Simulation summary

hexagonal lanthanum oxide (space group P$\bar{3}$m1), La-site vanadium, net magnetization 0 μB (q = +2), 1 μB (q = +1) | HSE06 | mass-weighted displacement ΔQ between the charge states (+2/+1) 2.99 amu^½ Å | largest displacement of an atom between the charge states (+2/+1) 0.19 Å
sapphire (alumina), Si$_\text{Al}$-N$_\text{O}$ associate, charge -1, spin 1/2, about C1 symmetry, nucleus: N with 1 Si at 1.68 Å and 3 Al at 1.85 to 1.96 Å, part of the defect, 1.68 Å from the atom with the most spin | r2SCAN on HSE06 geometries (remark: this charge is never the stable one; in a test radical the isotropic part was over 25% off the all-electron value) | isotropic ¹⁴N hyperfine coupling a 20.9 MHz | axial ¹⁴N hyperfine coupling b (A∥ = a + 2b) 2.38 MHz
F-terminated diamond(111) with a single F on every uppermost C atom, etch step (*C)3CF + HF(g) → (*C)2CF2 + *CH (HF breaking the C-C back bond), 0.88 nm² surface cell | HSE06-D3(BJ)//r2SCAN+rVV10 with a CCSD(T) cluster correction (remark: r2SCAN+rVV10 missed its lab check on barriers) | activation barrier (from the adsorbed state) 10.62 eV | transition-state energy (relative to the separated reactants) 10.56 eV | reverse barrier 2.29 eV | overall barrier (largest rise from any state to a later one) 10.62 eV
GaN(10$\bar{1}$0) with each surface Ga terminated by one F and each surface N by one H, etch step *GaF + HCl(g) → *GaF-Cl + H (on 1 N) (HCl splitting its H-Cl bond), 0.99 nm² surface cell | rev-vdW-DF2//r2SCAN+rVV10 (remark: not checked against measurements; other bonds change too) | energy of the same dissociation (from the separated reactants to its lowest product found, which may be bonded otherwise than in the equation) 0.25 eV
bare Ta(110), C atom (in C6H14NSi; bonded to 3 H and C; one of 4 alike) of reacted SiH3(NiPr2) (split into C6H14NSi (on Ta) and 3 × H (on Ta)), coverage 0.81 per nm² | RPBE ΔSCF on r2SCAN+rVV10 geometries (remark: not checked against measurements; other products may be lower; the hole is probably overscreened in this small cell; a charge-transfer final state, so the main line may lie higher) | core-level C 1s binding-energy shift (relative to C bonded to 3 H and C in gaseous SiH3(NiPr2), after adding the adsorbate-free surface's work function) -0.87 eV
unsupported 4-cation-layer Hf$_{0.5}$Zr$_{0.5}$O$_{2}$ (110) slab cleaved from the centrosymmetric orthorhombic Pbcn phase, 2 H$_{2}$O adsorbed on each side of the slab per 39 Å² cell, Hf and Zr on alternating planes, indexed to a 5.0 × 5.7 × 5.2 Å bulk cell | one-shot HSE06 on r2SCAN+rVV10 orbitals and geometries (remark: not checked against measurements; sensitive to the arrangement of H; the k-mesh can miss a band edge) | ionisation energy (mean of both faces) 8.18 eV | electron affinity (mean of both faces) 1.70 eV | computed band gap (counting any surface states) 6.48 eV
NH$_{2}$NH on PF$_{3}$-precovered Mo(110) (3.6 PF$_{3}$/nm²), surface cell area 1.12 nm² | optB88-vdW//rev-vdW-DF2 (remark: the same calculation in rev-vdW-DF2 missed its lab check on clean surfaces) | formation energy (against NH3(g) and H2(g)) -0.82 eV | change in adsorption energy from the clean surface (positive if weaker) -0.41 eV
bare W(110) facet, reaction Si2H6 → SiH3* + SiH3* (dissociative adsorption), 1.13 nm² surface cell | rev-vdW-DF2//r2SCAN+rVV10 (remark: not checked against measurements) | reaction energy (from the separated reactants to the product) -4.88 eV
wurtzite AlN (space group P63mc), Y on Al's site next to a vacancy of N, charge 0, spin 1/2, about Cs symmetry, nucleus: Al with 3 N at 1.86 to 1.93 Å, 2.98 Å from the atom with the most spin, mean of 2 alike | HSE06 (remark: the sign means little, as η is near 1) | quadrupole coupling eQVzz/h of ²⁷Al -5.76 MHz | field-gradient asymmetry η 0.93
gaseous GeH2(GeH3), name: (germyl)dihydridogermanium | binary-encounter-Bethe (BEB) theory on G0W0 levels//ωB97X-D3(BJ) (remark: not checked against measurements) | electron-impact ionization rate coefficient (Maxwellian electrons, kT = 2 eV) 5.1e-16 m³/s | electron-impact ionization rate coefficient (Maxwellian electrons, kT = 3 eV) 3.5e-15 m³/s | electron-impact ionization rate coefficient (Maxwellian electrons, kT = 5 eV) 1.9e-14 m³/s | electron-impact ionization rate coefficient (Maxwellian electrons, kT = 10 eV) 8.7e-14 m³/s
the reaction Ru(EtCp)(dmpd)* → Ru(CH3C(CH)CHC(CH2)CH3)(EtCp)* + H* on Ru(10-15) precovered with 1.2 dmpd per nm², 1.69 nm² cell, dmpd: 2,4-dimethylpentadienyl | harmonic transition-state theory on RPBE//rev-vdW-DF2 (remark: may be too fast, as any rise to the separated fragments isn't counted; the reactant is unbound in this method, so this means little) | log10 of the forward rate constant in s⁻¹ (200 °C) 12.5 | log10 of the forward rate constant in s⁻¹ (300 °C) 12.7 | log10 of the forward rate constant in s⁻¹ (400 °C) 12.9
gas-phase decomplexation of tetrahydrofuran from WOCl$_{4}$(thf), thf: tetrahydrofuran | ωB97M-V//ωB97X-D3(BJ) (remark: not checked against measurements) | bond dissociation energy at 0 K 0.93 eV
(01$\bar{1}$2) InF$_{3}$, reaction In* + 3 F* + 3 H2O(g) → In vacancy + In(OH)3(g) + 3 HF(g) at a top In atom (originally bonded to 6 F), 1.17 nm² surface cell | r2SCAN+rVV10 (remark: this method missed its lab check on which materials etch) | overall reaction energy per atom removed 5.97 eV
α-cristobalite SiO2(101) with 4.9 single silanols per nm², reaction O-SiH2(NEt2)* + O3 → O-SiH(NEt2)(OOOH)* (oxidant's insertion; following O-H* + SiH2(NEt2)2 → O-SiH2(NEt2)* + HNEt2; the grafted Si is bonded to one O of the surface), 1.63 nm² cell | r2SCAN+rVV10 | Si-O distance at the transition state (a bond that the reaction forms) 3.26 Å | H-O distance at the transition state (a bond that the reaction forms) 1.44 Å | Si-H distance at the transition state (a bond that the reaction breaks) 1.61 Å | lower bound on the transition state's imaginary frequency 393 cm-1
Al_Si near the SiO$_{2}$/Al$_{0.25}$Ga$_{0.75}$N polar-face interfaces, 5.9 Å on the a-SiO$_{2}$ side of interface 1, Al$_{0.25}$Ga$_{0.75}$N(0001) metal face, site bonded to 4 O atoms | HSE06 (remark: one site in one model; involves a charge at which the stack's own anions bond to each other; this method missed its lab check; includes rebonding) | mass-weighted displacement ΔQ between the charge states (+1/0) 6.1 amu^½ Å
interstitial H near the interface of Al2O3 on Ge(001), 2.2 Å into the amorphous Al2O3 from interface 2, the lower (001) face of Ge against Al2O3, bonded to 1 O at charge +1, bonded to 1 O at charge -1 | TASK (remark: one site in one model; one charge is only metastable; the H stays a proton, with its electrons on the stack's own atoms; the same calculation in HSE06 missed its lab check) | transition level above valence band of Ge (+1/0) 1.16 eV | transition level above valence band of Ge (0/-1) -0.34 eV